Q: What does harmonic transition-state theory on rev-vdW-DF2 give for the reaction Ru(CH3)Cp(CO)2* → RuCp(CO)2* + CH3* on Ru(0001) precovered with 10.1 O per nm² (1.59 nm² cell) (remark: this method missed its lab check on clean surfaces' barriers; may be too fast, as any rise to the separated fragments isn't counted)?
A: The log10(k_1/s⁻¹), forward step, T = 200 °C is 1.9, the log10(k_1/s⁻¹), forward step, T = 300 °C is 4.1 and the log10(k_1/s⁻¹), forward step, T = 400 °C is 5.7.

Task: estimate the harmonic transition-state theory on r2SCAN+rVV10//rev-vdW-DF2 result for the elementary step CCCHCO* + * → CHCC* + CO* on Ir(100) (remark: the same calculation in rev-vdW-DF2 missed its lab check on barriers).
Answer: log10(k_1/s⁻¹), forward step, T = 200 °C 5.1, log10(k_1/s⁻¹), forward step, T = 300 °C 6.6, log10(k_1/s⁻¹), forward step, T = 400 °C 7.7 and lg(k_rev/s⁻¹) at 300 °C, site-normalised, unit coverages 1.3